DFT results

zinc blende GaAs, Cr_Ga defect, charge 0, spin 3/2, about C3v symmetry, nucleus: As with 4 Ga at 2.45 Å, 6.25 Å from the atom with the most spin, mean of 3 alike; HSE06 hybrid DFT (remark: the isotropic part lacks core polarization; in a test radical the isotropic part was over 25% off the all-electron value); isotropic hyperfine coupling to arsenic-75: 5.10 MHz; axial hyperfine interaction parameter b for ⁷⁵As (where A∥ = a + 2b): -0.36 MHz